DFT results

In₄P₂AsSb (space group P3m1), neutral V_{In} (next to 3 P and 1 Sb), 32-atom supercell / WC (remark: doubtful) / net spin moment of the cell: 1.002 μB